First-principles data

Compound, System, Theory, Remark, Result
hydrogen interstitial (H_i) in the vicinity of the Si(001)–SiO2 interface (structural model 2), "Δz = 1.1 Å into Si from interface 1, 2 Si bonded in the +1 state, 1 Si in the -1 state", HSE06, one site in one model; a metastable level; includes a wider rearrangement of the stack; this method missed its lab check, thermodynamic transition level ε(+1/0) relative to the Si valence band maximum 0.87 eV; (+1/0) charge transition level below the CBM of Si 0.25 eV; (+1/0) charge transition level above the VBM of amorphous SiO2 4.64 eV; CTL (+1/0) depth below the a-SiO2 CBM 2.83 eV
nitrogen substituting for silicon with added hydrogen close to the interface between Si4O5N2 and Si(001), distance from interface 1 into the Si: 2.1 Å, HSE06, one site in one model; one charge is only metastable; the passivant doesn't stay bonded at the defect; includes a wider rearrangement of the stack; this method missed its lab check, thermodynamic transition level ε(+1/0) relative to the Si valence band maximum -0.83 eV
V_Si near the interface of HfO2-capped SiO2 on Si(110), "0.8 Å into the Si from interface 1, the upper (110) face of Si against SiO2, at a site bonded to 1 O + 3 Si", HSE06, one site in one model; one charge is only metastable; includes a wider rearrangement of the stack; this method missed its lab check, thermodynamic transition level ε(+1/0) relative to the Si valence band maximum -0.28 eV; (+1/0) charge transition level below the CBM of Si 1.41 eV; (+1/0) charge transition level above the VBM of amorphous SiO2 3.26 eV; CTL (+1/0) depth below the a-SiO2 CBM 4.22 eV; (+1/0) charge transition level above the VBM of amorphous HfO2 2.57 eV; CTL (+1/0) depth below the a-HfO2 CBM 2.98 eV